Simulation summary

Calculations on an N atom (bonded to 2 H and C, and to Ta of the surface) of intact adsorbed aniline on am-Ta2O5 with a surface OH concentration of 4.7 per nm² (coverage 0.79 per nm²) with r2SCAN+rVV10 (remark: one small patch, and a learned potential made the glass; the surface is metastable, as it has a lower form) yield a bond length N-H of 1.02 Å, a bond length N-C of 1.43 Å, a bond length N-Ta (to the surface) of 2.44 Å and a height above the adsorbate-free surface's top heavy atom of -1.6 Å.

With r2SCAN+rVV10, we obtain for an N atom (bonded to 2 H and N, and to Hf of the surface; donating an H bond to O) of intact adsorbed N2H4 on aminated monoclinic HfO2(001) with 3.8 × 10¹⁴ cm⁻² bridging NH2 and 3.8 × 10¹⁴ cm⁻² bridging OH (coverage 0.95 per nm²) (remark: the surface is metastable, as it has a lower form) a bond length N-H of 1.02 Å, a bond length N-N of 1.43 Å, a bond length N-Hf (to the surface) of 2.44 Å, a hydrogen-bond length from H to its acceptor (donated to O) of 2.20 Å and a height above the adsorbate-free surface's top heavy atom of 1.0 Å.